crystal, case, method, remark, binding energy against the free atom (positive if bound) [eV]
single Mo atom adsorbed on the F-passivated Si(100)-2×1 surface with one F per dimer atom, including any reaction with the surface, r2SCAN+rVV10, "this method missed its lab check; an atom lies within the surface; it reacts with the surface, and a lower structure may well be missing", 2.85
a single Ir adatom on α-cristobalite SiO2(101) with 4.9 NH2 per nm², unreacted with the surface, PBEsol, "the same calculation in r2SCAN+rVV10 missed its lab check; the surface is metastable, as it has a lower form", 3.80
"a single Pt adatom on TiN(111), with a full layer of F in the places of the next N", including any reaction with the surface, RPBE, "the same calculation in r2SCAN+rVV10 missed its lab check; it reacts with the surface, and a lower structure may well be missing; an idealized termination", 2.40
single Ta adatom on monolayer WS2, unreacted with the surface, PBEsol, the same calculation in r2SCAN+rVV10 missed its lab check, 2.78